Calculated properties

formula & case & method & remark & C_Q(⁶⁷Zn) [MHz] \\
\hline
a-InGaZnO$_4$ cooled at a rate of 3 × 10¹² K/s & Zn atom (bonded to 4 O; 3.24 Å from the defect) at an O vacancy (charge +2; the missing O was bonded to 2 In, 1 Ga and 1 Zn; nearest metals In at 2.3 Å, Zn at 2.4 Å, In at 2.4 Å, Ga at 2.7 Å and Zn at 3.2 Å) & HSE06 on r2SCAN geometries & such values missed their lab check; a learned potential made the glass & 15.1 \\